Calculated properties

We ran DFT-r2SCAN on an O atom (bonded to 1 In and 2 Ga; 3.93 Å from the defect) at an O vacancy holding two H (charge 0; as two H on metals; the missing O was bonded to 1 In and 2 Ga; nearest metals Ga at 1.6 Å, Ga at 2.1 Å, In at 2.4 Å, Ga at 3.2 Å and Ga at 3.6 Å) in amorphous InGaO_x (In/Ga = 1/5) (remark: not checked against measurements; a learned potential made the glass; with the core hole its sign may differ) and found that its initial-state O 1s core-level shift (CLS) from the mean O binding energy in the defect-free film is 0.32 eV and its change in the atom's initial-state O 1s binding energy on introducing the defect is 0.02 eV. When a Ge atom (bonded to 3 Si at 2.40 to 2.66 Å and 1 Ge at 2.44 Å; 3.5 Å from the defect's centre; 0.9 Å into the Si0.5Ge0.5 from the interface) at a Ge vacancy (charge -2; 3.5 Å into the Si0.5Ge0.5 from the interface) in a stack of coherent epitaxial Si0.5Ge0.5 film on Si(001) is calculated with PBEsol ΔSCF on HSE06 geometries (remark: atoms' shifts narrowly missed their lab check; one small model of the interface), the Ge 2p core-level shift relative to the mean binding energy inside defect-free Si0.5Ge0.5 is -0.76 eV, the Ge 2p ΔBE (initial-state part, ref. mean BE inside Si0.5Ge0.5 without the defect) is -0.68 eV and the ΔE_B(Ge 2p), final-state component, referred to the average line inside the Si0.5Ge0.5 in the defect-free structure is -0.08 eV. When a pair made of Si on the Ga site and Si on the Ga site in cubic GaP (charge +1, spin 1/2, about C2v symmetry, nucleus: P with 4 Ga at 2.34 to 2.36 Å, 5.9 Å from the atom with the most spin, mean of 2 alike) is calculated with r²SCAN on HSE06 geometries, the net spin within the atom's Voronoi cell is 0.023 electrons. We ran r²SCAN+rVV10 on one Ne atom in Ga2O3 with an amorphous structure (at the minimum-energy site of one simulation cell, centre 2.24 Å from the closest atom of the guest-free glass, closest contact Ne···O = 2.43 Å) (remark: not checked against measurements; a learned potential made the glass) and found that its ΔE_sol (free gas → dissolved state, negative if exothermic) is 0.29 eV and its change in zero-point energy on dissolution is 0.03 eV. We ran DFT-r2SCAN on the substitutional-interstitial W-C pair (W on the Ru site) in hexagonal Ru (space group P63/mmc) (96-site cell, d_pair = 4.54 Å, 1 host neighbor in common, CN(C–Ru) = 6) and found that its nearest C–Ru separation is 1.99 Å. When the band of the C-C stretch of CH3 bonded to C (mixed with the rock of CH3 bonded to C; the higher in wavenumber of 2 such; 2 modes per cell) at the reacting site after the step O-H* + SiMe3(NEt2) → O-SiMe2(NEt2)* + CH4 on amorphous SiO2 with a surface OH density of 4.1 nm⁻² (simulation cell of 1.5 nm²) is calculated with DFT-PBEsol (remark: not checked against measurements; one small patch, and a learned potential made the glass; the product may have lower forms), the I_IR per cell (E ⊥ surface) is 4.9 km/mol. We ran rev-vdW-DF2 on SiH3 adsorbate on RuSi(110) in the CsCl structure, terminated by both Ru and Si, carrying 8.2 preadsorbed Si per nm² (A = 0.97 nm²) (remark: a pose with a barely broken bond is lower; an adsorbed state may be short-lived) and found that its minimum Si(ads)-Si(surf) bond distance is 2.35 Å and its length of the longest Si-H bond within the adsorbed species is 1.50 Å. We ran rev-vdW-DF2 on atomic O adsorbed on Mo(110) precovered with 5.3 I per nm² (1.12 nm² cell) and found that its shortest adsorbate-to-substrate O–Mo bond distance is 2.02 Å. We ran CCSD(T)//ωB97X-D3(BJ) on the protonolysis reaction InH2(CH3)(g) + H2(g) → InH3(g) + CH4(g) and found that its enthalpy of reaction at 298 K is -32.4 kJ mol⁻¹. When the formation of [Ta(C6H4O2)2(OH)2]⁻ from aqueous [Ta(C6H4O2)2(OH)(H2O)2] with release of H2O and H⁺ (ligand, in any protonation state: catecholate) is calculated with ωB97M-V/C-PCM//B3LYP-D4 with no outer waters and a literature proton hydration energy (remark: the same calculation in ωB97M-V/SMD missed its lab check), the dissociation constant (pKa, 25 °C) is -6.5. We ran DFT-r2SCAN on C_O with an additional F near the a-SiO2/a-InGaZnO4 interface, model 2 (1.9 angstroms inside the InGaZnO4 (amorphous) from interface 1) (remark: one site in one model; one charge is only metastable; the glass itself may hold the carrier; includes a wider rearrangement of the stack; an unsure charge correction; its depth differs with its charge; the same calculation in HSE06 missed its lab check) and found that its defect level (+5/+1) above E_V of a-InGaZnO4 is 2.30 eV. We ran HSE06 ΔSCF on r²SCAN+rVV10 geometries on a Cl atom (bonded to Mo; one of 2 alike) of intact adsorbed MoO2Cl2 on AlN(0001) with 3/4 ML of F (1 ML = one per top-layer Al atom) (areal coverage of 1.00 per square nanometer) (remark: its lab check passed, but had no case like this; the slab has an unscreened polarization field; the slab's own field lowers the top's lines by roughly 0.55 eV against the substrate's; a bond of the surface opens; less sure, as electrons probably drifted into a level that the hole pulls down) and found that its Cl 2p3/2 BE (vs. E_vac of the adsorbate-free surface, one-point calibration to experiment) is 206.01 eV.